{"formula": "HCOO adsorbate on ruthenium (0001) with ethylbenzene preadsorbed at an areal density of 1.3 nm⁻²", "case": "1.59 nm² cell, PhEt: ethylbenzene", "xc": "rev-vdW-DF2", "Bader net charge Q_ads [e]": -0.65, "ΔΦ_ads [eV]": -0.09, "highest-frequency harmonic mode of the adsorbate [cm^-1]": 2918}
{"formula": "HF adsorbed on Mo(110) precovered with 11.6 C per nm²", "case": "1.12 nm² cell", "xc": "rev-vdW-DF2", "remark": "the surface itself rearranges; the layer rearranges into a lower form than its reference; an adsorbed state may be short-lived; the search may have missed a lower arrangement of the layer; may include a further rebuilding of the surface", "Bader net charge Q_ads [e]": -0.06, "ΔΦ_ads [eV]": 0.10, "highest-frequency harmonic mode of the adsorbate [cm^-1]": 2898}